[LAK on r2SCAN geometries] reduced-density amorphous InGaZnO4 (ρ = 4.75 g cm⁻³), In atom (bonded to 5 O at 2.10 to 2.52 Å), non-defective cell, melt-quench realization 1 (remark: such values missed their lab check, which had only other elements; a learned potential made the glass; the sign means little, as η is near 1): ¹¹⁵In NQCC (C_Q) = -125 MHz